Calculated properties

## L12 Rh<sub>3</sub>Zr
HSE results
lowest q = 0 optical phonon frequency ν<sub>opt</sub> (minus sign if imaginary): 163.4 cm^-1